crystal  space group  case  theory  result
ordered Hf₀.₅Zr₀.₅Se₅  Amm2, No. 38  -  PET-OMat-S+D3(BJ) (machine-learned potential)  volume per atom 25.2 A^3/atom
BaLi2GeS4  P-42c  -  GGA-PBEsol  enthalpy of formation -1.09 eV per atom
SrO₂  I4/mmm, No. 139  -  HSE06+BSE  binding energy of the lowest zero-momentum exciton 1.551 eV; BSE refractive index at 589 nm 1.885
InAl3Sb2As2  R3m  -2.25% biaxial strain in the (0001) plane  r2SCANh  theoretical minimum direct energy gap 0.594 eV
C₂N₂S  Pbca, No. 61  +3% biaxial strain parallel to (100)  HSE06+D3(BJ)  theoretical minimum direct energy gap 5.052 eV
Hf₂PdO  Cmcm, No. 63  -  HSE  DOS within ~0.2 eV of E_F 0.232 states/eV per atom
HfFeZn₄  F-43m, No. 216  -  GGA-PBEsol  volume per atom 13.7 A^3/atom
Hf₄Pd₇Ge₆  Im-3m, No. 229  at p = 2.5 GPa  LAK  DOS within ~0.4 eV of E_F 0.612 states/eV per atom